| Compound | Space group | Theory | Result | expt. |
|---|---|---|---|---|
| NiAuZn | P4mm | r2SCAN+rVV10 | mass per unit volume 13.20 g/cm³; energy above the convex hull of competing phases 41 meV per atom; cohesive energy 3.61 eV/atom; N(E_F) 0.37 per eV per atom | - |
| Os2AsP3 | Pm | r2SCAN+rVV10 | mass per unit volume 9.96 g/cm³; energy above the convex hull of competing phases 13 meV per atom; cohesive energy 5.67 eV/atom | - |
| AuScO2 | #166 | r²SCAN | mass per unit volume 8.24 g/cm³; energy above the convex hull of competing phases 18 meV per atom; cohesive energy 5.71 eV/atom | - |
| SrTa26C27 | #164 | r²SCAN | mass per unit volume 13.93 g/cm³; cohesive energy 8.28 eV/atom; N(E_F) 0.294 per eV per atom | - |
| ZnMoN2 | #160 | r²SCAN | mass per unit volume 8.00 g/cm³; energy above the convex hull of competing phases 23 meV per atom; cohesive energy 4.57 eV/atom | - |
| Sc6HfZr2 | Amm2 | PBEsol | mass per unit volume 5.07 g/cm³; energy above the convex hull of competing phases 15 meV per atom; N(E_F) 1.51 per eV per atom | - |
| Bi3Ga5O12 | Ia-3d | r²SCAN | mass per unit volume 7.88 g/cm³; energy above the convex hull of competing phases 25 meV per atom; cohesive energy 4.54 eV/atom | - |
| SrCo4Si2 | #129 | r²SCAN | mass per unit volume 5.68 g/cm³; energy above the convex hull of competing phases 7 meV per atom; cohesive energy 4.61 eV/atom; N(E_F) 0.37 per eV per atom | - |
| Li2TaNbO6 | #146 | r²SCAN | mass per unit volume 6.05 g/cm³; energy above the convex hull of competing phases 2 meV per atom; cohesive energy 6.33 eV/atom | - |
| r-BN | R3m | r²SCAN | mass per unit volume 2.22 g/cm³; energy above the convex hull of competing phases -1220 meV per atom; cohesive energy 6.87 eV/atom | density 2.25 g/cm³ (rhombohedral); BN (phase not stated): cohesive energy 1286.9 kJ/mol (atomization enthalpy at 298 K) |
| Rb2Ga2O(BO3)2 | #14 | r²SCAN | mass per unit volume 3.73 g/cm³; energy above the convex hull of competing phases -19 meV per atom; cohesive energy 5.36 eV/atom | - |
| Na2Zr2In2N | #164 | r2SCAN+rVV10 | mass per unit volume 5.15 g/cm³; energy above the convex hull of competing phases 107 meV per atom; cohesive energy 4.16 eV/atom; N(E_F) 0.51 per eV per atom | - |
| Tl2MoO6 | P321 | r²SCAN | mass per unit volume 8.38 g/cm³; energy above the convex hull of competing phases 60 meV per atom; cohesive energy 4.28 eV/atom | - |
| PbCdZn4BeIn8Se20 | #1 | r2SCAN+rVV10 | mass per unit volume 5.53 g/cm³; energy above the convex hull of competing phases 42 meV per atom; cohesive energy 3.26 eV/atom | - |
| Nb3Si5As | #5 | r2SCAN+rVV10 | mass per unit volume 6.19 g/cm³; energy above the convex hull of competing phases 80 meV per atom; cohesive energy 5.79 eV/atom; N(E_F) 0.27 per eV per atom | - |
| Cs4Na2Gd2H3F9 | #221 | r²SCAN | mass per unit volume 4.65 g/cm³; energy above the convex hull of competing phases 30 meV per atom; cohesive energy 4.14 eV/atom | - |
| Tb5Ag2Sb | #69 | r2SCAN+rVV10 | mass per unit volume 8.92 g/cm³; energy above the convex hull of competing phases 73 meV per atom; N(E_F) 0.86 per eV per atom | - |
| NiZn2 | #12 | r²SCAN | mass per unit volume 8.52 g/cm³; energy above the convex hull of competing phases 46 meV per atom; cohesive energy 2.71 eV/atom; N(E_F) 0.43 per eV per atom | - |
| Sr5Bi2Te2 | #146 | r2SCAN+rVV10 | mass per unit volume 5.53 g/cm³; energy above the convex hull of competing phases 58 meV per atom; cohesive energy 3.69 eV/atom | - |
| AgZr3Te6 | P-31m | r²SCAN | mass per unit volume 6.35 g/cm³; energy above the convex hull of competing phases 34 meV per atom; cohesive energy 4.27 eV/atom; N(E_F) 0.38 per eV per atom | - |
| CaAcSi2 | #38 | r²SCAN | mass per unit volume 5.09 g/cm³; energy above the convex hull of competing phases 61 meV per atom; cohesive energy 4.34 eV/atom; N(E_F) 0.62 per eV per atom | - |
| SnS2 (stannic sulfide) | #165 | r2SCAN+rVV10 | mass per unit volume 4.15 g/cm³; energy above the convex hull of competing phases 14 meV per atom; cohesive energy 3.71 eV/atom | SnS2 (P-3m1): cohesive energy 3.49 eV per atom (heats of formation); SnS2 (hexagonal, P-3m1): density 4.5 g/cm³ |
| SrTiO3 (strontium titanium trioxide) | #194 | r2SCAN+U+rVV10 | mass per unit volume 4.97 g/cm³; energy above the convex hull of competing phases 52 meV per atom | SrTiO3 (perovskite, Pm-3m): density 5.12 g/cm³ (from unit-cell volume) |
| Pb7HTe7 | P1 | r2SCAN+rVV10 | mass per unit volume 7.97 g/cm³; cohesive energy 3.10 eV/atom; N(E_F) 0.203 per eV per atom | - |
| VTc2Sb | #225 | r2SCAN+rVV10 | mass per unit volume 10.23 g/cm³; energy above the convex hull of competing phases 59 meV per atom; cohesive energy 5.47 eV/atom; N(E_F) 0.31 per eV per atom | - |
| GdFeSc30Te16Se32 | #42 | r2SCAN+rVV10 | mass per unit volume 4.78 g/cm³; energy above the convex hull of competing phases 51 meV per atom; cohesive energy 4.99 eV/atom | - |
| Mg2CoGe6 | Cmce | r²SCAN | mass per unit volume 5.58 g/cm³; cohesive energy 3.49 eV/atom; N(E_F) 0.407 per eV per atom | - |
| Sc3B4Br | R-3m | r²SCAN | mass per unit volume 4.27 g/cm³; cohesive energy 5.71 eV/atom; N(E_F) 0.272 per eV per atom | - |
| BaB2O4 (barium metaborate) | #97 | r²SCAN | mass per unit volume 3.26 g/cm³; cohesive energy 6.31 eV/atom | BaB2O4 (β, R3c): density 3.85 g/cm³ (single crystal) |
| Ba3NTe | #63 | r²SCAN | mass per unit volume 5.07 g/cm³; energy above the convex hull of competing phases 76 meV per atom; cohesive energy 3.77 eV/atom; N(E_F) 0.30 per eV per atom | - |
| Cu4Te2SeS | #121 | r2SCAN+rVV10 | mass per unit volume 6.08 g/cm³; energy above the convex hull of competing phases 11 meV per atom; cohesive energy 3.56 eV/atom; N(E_F) 0.60 per eV per atom | - |
| CsCoGeO4 | #33 | r2SCAN+U | mass per unit volume 4.33 g/cm³; energy above the convex hull of competing phases 46 meV per atom | - |